1. RhSi (rhodium silicide) (Pnma, #62), Cr_Rh center, chemical potentials bounded by the elemental phases or spontaneous vacancy formation, competing compounds not considered: RPBE on r2SCAN geometries (remark: not checked against measurements) defect formation energy of dissolved Cr, Rh-rich chemical potentials, bulk Cr reference 1.52 eV, defect formation energy of dissolved Cr, Si-rich chemical potentials, bulk Cr reference -0.06 eV
2. an extra Ag atom in amorphous LaAlO3, charge 0, mean over cells' lowest sites: HSE06 on r2SCAN geometries (remark: not checked against measurements; a learned potential made the glass) E_sol vs. isolated Ag atom 0.33 eV
3. Mo2C (molybdenum carbide) (Pbcn, #60), Pd_Mo center: DFT-r2SCAN (remark: not checked against measurements) dissolution energy of Pd with elemental bulk Pd and Mo as reference states 1.50 eV
4. HfAl2O5 with an amorphous structure, one H2 molecule, most stable site in a single supercell, center 2.3 Å from the nearest unperturbed host atom, shortest guest–host distance d(H–O) = 2.27 Å: rev-vdW-DF2 on r2SCAN+rVV10 geometries (remark: not checked against measurements; a learned potential made the glass; for the intact gas, which may also react with the glass) E_sol (vs. free gas, < 0 if bound) 0.33 eV
5. ZrSi2 (zirconium silicide) (Cmcm, #63), Pt_Zr center, chemical potentials bounded by the elemental phases or spontaneous vacancy formation, competing compounds not considered: DFT-r2SCAN (remark: not checked against measurements) defect formation energy of dissolved Pt, Zr-rich chemical potentials, bulk Pt reference 2.04 eV, defect formation energy of dissolved Pt, Si-rich chemical potentials, bulk Pt reference 0.46 eV
6. an extra Rh atom in amorphous ZrO2, charge +1, Fermi level at mid-gap, mean over cells' lowest sites: PBEsol on r2SCAN geometries (remark: not checked against measurements; a learned potential made the glass) solution energy with bulk rhodium as the reference state 1.66 eV, E_sol vs. isolated Rh atom -5.01 eV
7. Hf (P63/mmc, #194), La_Hf center: PBEsol on r2SCAN geometries (remark: not checked against measurements) E_sol(La) vs. bulk La 1.00 eV
8. NbSi2 (P6222), La on Nb's site, rich limits set by the pure elements or spontaneous vacancies, ignoring other compounds: optB86b-vdW on r2SCAN geometries (remark: not checked against measurements) defect formation energy of dissolved La, Nb-rich chemical potentials, bulk La reference 3.86 eV, defect formation energy of dissolved La, Si-rich chemical potentials, bulk La reference 2.26 eV
9. NbN (P-6m2), interstitial O, most stable site, O next to 3 Nb and 6 N, O taken from O2 gas: r2SCAN+rVV10 on rescaled r2SCAN geometries (remark: not checked against measurements) solution energy without ZPE correction 0.08 eV, energy of dissolution (r2SCAN ZPVE included) 0.15 eV
10. TiSi (titanium silicide) (Pnma, #62), Re_i center: PBEsol on r2SCAN geometries (remark: not checked against measurements; it pushes an atom of Si off its site) E_sol(Re) vs. bulk Re 5.04 eV
11. IrAl (Pm-3m), W on Ir's site: DFT-r2SCAN (remark: not checked against measurements; the ideal crystal is unstable in this method; may not be converged with the cell's size) dissolution energy of W with elemental bulk W and Ir as reference states 2.19 eV
12. single interstitial Co atom in a-Y2Si2O7, total charge +3, E_F halfway between the band edges, sample mean over cells with the metal at each cell's lowest-energy site: r2SCAN+rVV10 on r2SCAN geometries (remark: not checked against measurements; a learned potential made the glass) solution energy with bulk cobalt as the reference state 3.12 eV, E_sol vs. isolated Co atom -1.77 eV